Simulation summary

With r2SCAN on r2SCAN+rVV10 geometries, we obtain for a surface Zn atom (bonded to 3 O, and to O of the adsorbate; 1.0 Å below the adsorbate-free surface's top heavy atom) beside the adsorbed product of the step O-Mg(C5H5)* + H2O → O-Mg(OH)* + CpH (earlier: MgCp2 binds at O-H and loses Cp as CpH) on amorphous InGaZnO₄ bearing 6.9 OH groups per square nanometer (adsorbed at an areal density of 0.86/nm²) (remark: one small patch, and a learned potential made the glass; the surface is metastable, as it has a lower form; the product may have lower forms) a ground-state Bader charge of Zn of 1.32 e and a net Bader charge of the core-ionized zinc atom, core-hole charge included of 1.92 e.
With r2SCAN+rVV10, we obtain for a free-standing (011) slab of polar orthorhombic (Pca21) Hf₀.₅Zr₀.₅O₂ with 8 cation layers (P ∥ c, alternating Hf/Zr planes, 4 H₂O(ads)/37 Å² on each face) (remark: not checked against measurements) a fraction of the bulk polar displacement present at the slab centre, along the bulk polar direction of 67 %, a size of the in-plane polar shift between the cation and anion sublattices in the middle of the film of 0.202 angstrom and an out-of-plane cation displacement relative to the anions at the slab centre (towards the positive face) of 0.071 angstrom.
With HSE06 on r2SCAN geometries, we obtain for an In atom (bonded to 5 O; to 6 O without the defect; 2.25 Å from the defect) at an O vacancy (charge 0; the missing O was bonded to 4 In; nearest metals In at 1.7 Å, In at 2.1 Å, In at 2.2 Å, In at 2.4 Å and Ga at 3.4 Å) in amorphous InGaZnO_x (In/Ga/Zn molar ratio 3/1/2) (remark: such values missed their lab check, which had only other elements; a learned potential made the glass; includes a lasting rearrangement of the glass) a ¹¹⁵In C_Q of -275 MHz.
Calculations on gaseous ZnCl(Me-amd) (name: chloro(N,N'-dimethylacetamidinato)zinc) with ωB97X-D3(BJ) yield a Hirshfeld charge q(Zn) of 0.52 e, a Hirshfeld charge q(Cl) of -0.35 e and a Hirshfeld charge on the N,N'-dimethylacetamidinato ligand of -0.17 e.
With r2SCAN + T-matrix and Boltzmann transport, we obtain for magnesium incorporated on the silicon sublattice (MgSi) in beta-silicon nitride in P6₃/m (charge state -2, free-carrier scattering neglected, directionally averaged) (remark: this method missed its lab check on dopants that give free carriers; the defect's scattering is probably a little low; this method makes the pure crystal's conductivity far too high) a 300 K lattice thermal conductivity at a defect density of 1E17 cm-3 of 205 W m-1 K-1, a lattice thermal conductivity (LTC) with 1 × 10^18 defects/cm^3 at room temperature of 202 W m-1 K-1, a lattice thermal conductivity at room temperature for a defect concentration of 1 × 10¹⁹ cm⁻³ of 179 W m-1 K-1, a phononic thermal conductivity at room temperature with 1 × 10²⁰ defects per cubic centimeter of 107 W m-1 K-1 and a κ_lat(300 K) at a defect concentration of 1×10²¹ cm⁻³ of 44.4 W m-1 K-1.
With PBE0-D3(BJ)//ωB97X-D3(BJ), we obtain for the gas-phase dissociation C3F8 → n-C3F7 + F (parent molecule: octafluoropropane) (remark: not checked against measurements) a bond strength (BDE, 0 K) of 5.12 eV.
With ωB97M-V/SMD//B3LYP-D4, we obtain for the first transition state in the aqueous cleavage of the Si-Si bond of SiH2F-SiH3 (a cluster model of silicon) by water (3 further explicit waters, in pure water, associative path; at this point: Si-O forms and 2 H transfers) a WBI of the Si–Si bond to the leaving group of 0.94, a partial charge on the central Si from IAO population analysis of 0.93 e, a leaving Si atom charge (IAO) of 0.30 e and a Wiberg index of the developing Si···O bond of 0.45.
Calculations on Ti-alloyed polar Pca2₁ ZrO₂ with Ti on 6.25% of cation sites (cell relaxed to zero stress, single Zr₃₀Ti₂O₆₄ SQS, all units switched together through Pbcm, oxygen penetrating the cation planes) with r2SCAN+rVV10 (remark: not checked against measurements) yield a ferroelectric switching barrier of 117.3 meV per formula unit, a reaction energy of polarization switching, E_final − E_initial, without dopant rearrangement of 0.1 meV per formula unit and a half the switched polarization along c of 68.3 μC/cm2.
With transition-state theory on rev-vdW-DF2//r2SCAN+rVV10, we obtain for the reaction Mo(CO)6 → Mo(CO)5* + CO at a full inhibitor layer of pivalic acid (bound by tBuCOOH + OH* → C5H9O2* + H2O; 2.8 per nm²), less one molecule per cell, on amorphous SiO₂ surface bearing 4.1 OH groups per nm² (at a gas pressure of 10 Pa, in a 1.45 nm² simulation cell) (remark: not checked against measurements; one patch of a glass that a learned potential made; the slab has a lower form; with estimated vibrations) a log k (base 10, k in s⁻¹) for the surface reaction from the adsorbed state at 250 °C of -0.6.
With ωB97M-V//r2SCAN+rVV10, we obtain for the reaction C5H7O2* + H2 → Hacac + H* at a full inhibitor layer of acetylacetone (enol) (bound by Hacac + OH* → C5H7O2* + H2O; 3.1 per nm²) on amorphous Ta₂O₅ surface bearing 4.7 OH groups per nm² (lateral cell area: 1.27 nm²) (remark: r2SCAN+rVV10 missed its lab check on layers' densities and losses; one patch of a glass that a learned potential made; the slab has a lower form) a reaction barrier from the adsorbed state of 1.32 eV, an energy of the transition state with respect to the separated reactants of 1.20 eV, a reaction energy with the products still adsorbed, referenced to the separated reactants of 1.12 eV, a ΔEr for non-interacting reactants going to non-interacting products of 2.27 eV and an energy required to desorb the gaseous product of 1.15 eV.
Calculations on the reaction SiH4(g) + H* → SiH3* + H2(g) (exchange with a surface group; the molecule's Si atom gives one of its own H atoms to the leaving group, and takes the surface's) at a surface Si atom on H-covered Si0.75Ge0.25(001)-2×1, strained to the lattice of Si (−1.0%) (2.36 nm² cell) with ωB97M-V//r2SCAN+rVV10 (remark: not checked against measurements; one random arrangement of the alloy) yield an energy barrier measured from the adsorbed state of 2.50 eV, an ETS − E(separated reactants) of 2.23 eV, a reverse reaction barrier relative to the adsorbed product state of 2.36 eV and an Ea,overall incl. desorption (largest energy increase from any state to a later one) of 2.50 eV.
Calculations on CO_ad on the mixed Ni–Si termination of NiSi(111) already covered by Si adatoms at an areal density of 5.2 nm⁻² (simulation cell of 1.16 nm² in the surface plane) with rev-vdW-DF2 yield a Bader charge on the adsorbate (net) of -0.18 e, a ΔΦ (after minus before adsorption) of 0.03 eV and a highest-frequency harmonic mode of the adsorbate of 2007 cm⁻¹.
With r2SCAN-D4/SMD//B3LYP-D4, we obtain for the reaction Si(OH)(CH₃)₃ + H₃PO₄ → Si(CH₃)₃(OP(O)(OH)₂) + H₂O in aqueous solution (solutes in molecular (undissociated) form, 1 M in pure water, implicit solvation only) (remark: checked against only a few measurements) a ΔG_rxn at 25 °C of -8.0 kJ/mol.
Calculations on layered hexagonal (held flat) AlN with Ca on 8.33% of the cation sites and Si on 8.33% of the cation sites (clamped to the wurtzite phase's (0001) plane at +2% biaxial strain, one quasi-random Al40Ca4Si4N48 cell) with DFT-LDA (remark: not checked against measurements) yield a lattice parameter a of 3.186 angstrom and a cell length c of 4.310 angstrom.
Calculations on slip by 1/3[11-20] on (0001) in Ti2AlC in P63/mmc (between atomic planes 2.28 Å apart) with PBEsol on r2SCAN geometries (remark: not checked against measurements) yield an unstable stacking fault energy γ_usf with in-plane relaxation also allowed of 706 mJ/m².
With r2SCAN+rVV10//rev-vdW-DF2, we obtain for the reaction acac* + HI* → Hacac* + I* on Rh(111) (Hacac: acetylacetone (enol), acac: acetylacetonate) (remark: the same calculation in rev-vdW-DF2 missed its lab check; no saddle, as the path falls straight to the products; the slab's lower magnetic state isn't used; the top lies below the separated reactants or products) a top of the proposed energy profile, referenced to the individually adsorbed reactants of -0.17 eV.